Simulation summary

Formula  Space group  Theory  Surface energy [J/m²]
cubic CdTb$_2$S$_4$(310) slab  Fd$\bar{3}$m, #227  r2SCAN  0.74